DFT-PBE gives MnFeGe2 [P6/mmm] (+1% biaxial strain in the (0001) plane) a net magnetic moment of 0.7 μB/atom.
DFT-PBEsol predicts that AsCo2Zn [Fm-3m] has a net magnetic moment of 0.3 μB/atom.
PBEsol+U predicts that ScBi2FeO6 [R3] (+2.25% biaxial strain in the (0001) plane, other dimensions held) (remark: not the ground state) has a net magnetic moment of 0.5 μB/atom.
DFT (LDA) gives MnSi [P213] (on the lattice of RhSi) a net magnetic moment of 0.6 μB/atom. Experiment gives unstrained MnSi (P213) a saturation moment per atom of 0.2 μB (below Curie temperature).
LDA+U predicts that Bi2CoGeO6 [R3] (-1.5% biaxial strain in the (0001) plane) has a net magnetic moment of 0.3 μB/atom.
DFT-PBEsol predicts that a two-dimensional structure of Cl8CuMg3 (+0.8% biaxial strain in its plane) has a net magnetic moment of 0.1 μB/atom.
DFT-PBE predicts that NaS2V [C2/m] has a net magnetic moment of 0.0 μB/atom.
DFT-PBEsol predicts that CoNiRu [P3m1] (+1% biaxial strain in the (0001) plane) (remark: doubtful) has a net magnetic moment of 0.6 μB/atom.
DFT-r2SCAN gives Ge4Mn3O12Sr [Im-3] a net magnetic moment of 0.2 μB/atom.
DFT-PBE gives Co [Fm-3m] a net magnetic moment of 1.6 μB/atom. Experimentally, it has a saturation moment per atom of 1.7 μB (fcc, approximate value).
PBE+U gives CrCuO4Ta [P4122] a net magnetic moment of 0.0 μB/atom.
revTPSS gives NbO6Sn2Ti [P4/mmm] a net magnetic moment of 0.0 μB/atom.
DFT-PBE predicts that AlCo [R-3m] (spins alternating (11-20) planes) has a net magnetic moment of 0.0 μB/atom.
PBE+U gives Ba2Co2CrF12 [P-1] a net magnetic moment of 0.2 μB/atom.
DFT (LDA) predicts that Ba2VRuO6 [P4/mmm] (remark: doubtful) has a net magnetic moment of 0.1 μB/atom.
DFT-r2SCAN gives Cs2K2Mn3O5 [P-1] a net magnetic moment of 0.0 μB/atom.
SCAN predicts that S2Se2VW [P3m1] has a net magnetic moment of 0.2 μB/atom.
DFT-PBEsol gives Mn4NiZn5 [Cmmm] (+1% biaxial strain in the (001) plane) a net magnetic moment of 1.1 μB/atom.
vdW-DF-C09 predicts that Cu2Ni2Ru [I4/mmm] has a net magnetic moment of 0.2 μB/atom.
PBE+U predicts that AgF4Fe [P21/c] has a net magnetic moment of 0.0 μB/atom.
DFT-PBE gives MnFeCo3Ni3 [Pmmm] a net magnetic moment of 1.2 μB/atom.
WC gives F3LiMn [R-3c] (remark: not the ground state) a net magnetic moment of 1.0 μB/atom.
DFT-PBEsol predicts that Ni has a net magnetic moment of 0.6 μB/atom. Experiment gives it a saturation moment per atom of 0.6 μB (bulk value).
DFT-r2SCAN predicts that F6K2MgMn [P4/mmm] has a net magnetic moment of 0.0 μB/atom.
LDA+U gives MnPS3 [C2/m] (+2.25% uniaxial strain along [010], other dimensions held) a net magnetic moment of 0.0 μB/atom.
DFT-r2SCAN gives Li2MnO3Rb [Pmmn] a net magnetic moment of 0.6 μB/atom.
DFT-r2SCAN predicts that CoSn [Pm-3m] has a net magnetic moment of 0.5 μB/atom.
DFT-r2SCAN predicts that AuB2CoEr [I-4m2] has a net magnetic moment of 0.8 μB/atom.
DFT-PBEsol gives SrCaVMnO6 [Pmmm] (remark: doubtful) a net magnetic moment of 0.2 μB/atom.
DFT-PBE predicts that FeMnNi3Pd3 [P4mm] has a net magnetic moment of 1.2 μB/atom.
PBE+rVV10L predicts that Co6MnPt [P4/mmm] (+1.5% biaxial strain in the (100) plane) has a net magnetic moment of 1.4 μB/atom.
SCAN predicts that MoSe2 [Pa-3] has a net magnetic moment of 0.7 μB/atom.